Calculated properties

[DD-r²SCAN] tetragonal GeO2, (Va_O + Va_O) complex, in its lowest form at each charge (remark: not checked against measurements): Ω_rel at q = 0 = 1.5 Å^3, biaxial strain coefficient of the formation energy, (001) plane, tensile strain positive, charge state q = 0 = -108 meV/%, strain derivative of the defect formation energy under uniaxial tension along [100], charge state 0 = -28 meV/%
[r²SCAN with semicore states] amorphous InGaZnO_x (In/Ga/Zn molar ratio 2/2/1), Ga atom (bonded to 4 O at 1.83 to 1.94 Å), defect-free, quenched sample 7 (remark: such values missed their lab check; a learned potential made the glass): nuclear quadrupole coupling constant C_Q of ⁷¹Ga = 22.1 MHz
[ωB97M-V without VV10//ωB97X-D3(BJ)] gaseous SeMe(SiH3), name: methyl(silyl)selenium: dipole moment μ = 1.24 D
[PBEsol ΔSCF on r²SCAN+rVV10 geometries] clean NiAl(110), surface Al atom (bonded to 6 Ni and 3 Al, and to N of the adsorbate; 0.2 Å above the adsorbate-free surface's top heavy atom) beside intact adsorbed SiH3(NMe2), coverage 1.08 per nm² (remark: its lab check passed, but had no case like this; its calibration, in a metal, may not carry over): aluminum 2p3/2 electron binding energy below the Fermi level after calibration against a single experimental peak = 72.87 eV
[PW6B95-D3(BJ)//ωB97X-D3(BJ)] pre-reaction complex of the gas-phase silylation RuCl2(CO)3 + SiH4 → Ru(SiH3)Cl(CO)3 + HCl, singlet (remark: not checked against measurements): enthalpy relative to the separated reactants at 298 K = -59.2 kJ mol⁻¹
[PBEsol on HSE06 geometries] wurtzite ZnO in P63mc, Cu on Zn's site next to a vacancy of O, charge +2, spin 1/2, about Cs symmetry, nucleus: O with 4 Zn at 1.97 to 1.98 Å, 5.07 Å from the atom with the most spin: a_iso(¹⁷O) = -2.06 MHz, axial component of the ¹⁷O hyperfine tensor, (A∥ − A_iso)/2 = -1.92 MHz, ¹⁷O quadrupolar coupling constant CQ = -0.69 MHz, local spin population from Voronoi analysis = 0.011 electrons
[r²SCAN-D4//PBE0-D3(BJ)] gas-phase reaction TaCl4(Me-amd) → TaCl3(Me-amd) + Cl, Me-amd: N,N'-dimethylacetamidinato: bond dissociation enthalpy, ΔH_298 = 392.3 kJ mol⁻¹
[DD-PBE0 + transition-state theory with r²SCAN prefactors] H at an interstitial site in amorphous In-Ga-Zn oxide (In:Ga:Zn = 5:1:6 at. ratio), 162-atom sample no. 2 (remark: a learned potential made the glass; the activation energy is too high, to judge by measurements): log10 of the defect diffusion coefficient in cm²/s for charge state +1 at 100 °C = -14.2, log10 of the defect diffusion coefficient in cm²/s for charge state +1 at 200 °C = -11.7, log10 of the defect diffusion coefficient in cm²/s for charge state +1 at 300 °C = -10.1, log10 of the defect diffusion coefficient in cm²/s for charge state +1 at 400 °C = -9.0
[PBEsol on r²SCAN+rVV10 geometries] orthorhombic (Pca2_1) Hf0.5Zr0.5O2(001) ferroelectric capacitor with W(110) electrodes at zero bias, 8 cation planes thick, ordered alloy, bcc W strained to fit the film, abrupt single-domain model, polarization counted from cubic fluorite, with 1/2 N added for each outermost cation at its top interface, polarized toward the top interface (remark: not checked against measurements): electric field across the film thickness (negative when opposing the polarisation) = 1.3 MV/cm
[transition-state theory on optB88-vdW//r²SCAN+rVV10] a-SiO2 with an OH site density of 4.1 sites/nm², reaction O-[C4H12NSi]* + Ru(EtCp)(dmpd) → O-Ru(EtCp)* + [C4H12NSi]dmpd (Ru(EtCp)(dmpd) = (2,4-dimethylpentadienyl)(ethylcyclopentadienyl)ruthenium) at a full inhibitor layer of bis(dimethylamino)dimethylsilane (bound by SiMe2(NMe2)2 + H* → SiC4H12N* + C2H7N; 2.1 per nm²), less one molecule per cell,, 1.45 nm² cell, gas at 10 Pa (remark: not checked against measurements; from a constrained structure, not a true saddle; one patch of a glass that a learned potential made; the reference layer relaxed to a lower form; the slab has a lower form; with estimated vibrations): log10 k_fwd (k_fwd in s⁻¹, adsorbed reactant) at 250 °C = -21.6
[DFT (r2SCAN)] Cu in Fm-3m, decohesion at a (111) layer of gallium atoms substituting for copper, 4.52 Ga per nm² or 1 per 4 primitive cells of the plane, neutral cell, cut between atomic planes 2.06 Å apart: decohesion stress at 0.25 Å opening without atomic relaxation = 17.4 GPa, decohesion stress at 0.45 Å opening without atomic relaxation = 20.2 GPa, decohesion stress at 0.65 Å opening without atomic relaxation = 18.9 GPa, decohesion stress at 0.9 Å opening without atomic relaxation = 15.6 GPa, decohesion stress at 1.4 Å opening without atomic relaxation = 9.28 GPa, decohesion stress at 2.2 Å opening without atomic relaxation = 3.19 GPa
[DFT-PBEsol] Pca2₁ HfO2 with Si on 3.12% and Ti on 3.12% of the cation sites, stress-free, one quasi-random Hf30SiTiO64 cell, single domain, axis 1 the long one and 3 along the polarization as counted from fluorite (remark: not checked against measurements): piezoelectric stress constant e33 = -1.68 C m⁻², piezoelectric stress constant e31 = -2.67 C m⁻², piezoelectric stress constant e32 = -1.80 C m⁻², piezoelectric stress constant e15 = -0.60 C m⁻², piezoelectric stress constant e24 = 0.96 C m⁻²